First-principles data

An antimony–vacancy defect pair ($\mathrm{Sb_{Ge}}$–$\mathrm{V_{Ge}}$) in rutile GeO$_{2}$ (charge -2, spin 1/2, about C1 symmetry, nucleus: O with 2 Ge at 1.77 to 1.78 Å, 2.94 Å from the atom with the most spin) was studied in HSE06 (remark: the sign means little, as η is near 1), where its electric quadrupole interaction constant eQV_zz/h of O-17 equals -6.96 MHz and its asymmetry parameter η equals 0.94.
Within LAK on r2SCAN geometries, a Ga atom (bonded to 4 O; 3.77 Å from the defect) at an O vacancy (charge +2; the missing O was bonded to 1 In, 1 Ga and 2 Zn; nearest metals Zn at 1.9 Å, Ga at 2.0 Å, Zn at 2.4 Å, In at 2.5 Å and Ga at 3.2 Å) in InGaZnO$_{4}$ (amorphous) (remark: such values missed their lab check; a learned potential made the glass) is found to have a C_Q(⁷¹Ga) of -11.3 MHz.
Within HSE06 on r2SCAN geometries, a Zn atom (bonded to 4 O at 1.90 to 2.04 Å) in amorphous In-Zn oxide (In:Zn = 1:5) (defect-free, quenched sample 6) (remark: such values missed their lab check; a learned potential made the glass) is found to have a ⁶⁷Zn quadrupolar coupling constant C_Q of 19.9 MHz.
Within r2SCAN, a vacancy–hydrogen defect pair ($\mathrm{V_{N}}$–$\mathrm{H_{i}}$) in AlN (charge -2, Cs symmetry, local vibrational mode: the 3rd highest of 3) is found to have a fractional contribution of the defect's hydrogen atom to the kinetic energy of the mode of 0.93 and a polar angle θ of the displacement relative to c (defect H) of 21 °.